Calculated properties

r2SCAN meta-GGA gives BaMnPtO₆ (barium manganese platinum oxide) (space group P312) a number of electrons in occupied 2p states per O atom of 4.9 and a normalized first moment of the occupied O 2p projected density of states about the VBM of -3.01 eV.
r2SCAN+U gives Lu211 (space group Pnma) a number of electrons in occupied 5p states per Ba atom of 5.9, a normalized first moment of the occupied Ba 5p projected density of states about the VBM of -11.01 eV, a number of electrons in occupied 5d states per Lu atom of 1.3, a normalized first moment of the occupied Lu 5d projected density of states about the VBM of -2.94 eV, a number of electrons in occupied 4f states per Lu atom of 14 and a normalized first moment of the occupied Lu 4f projected density of states about the VBM of -2.07 eV.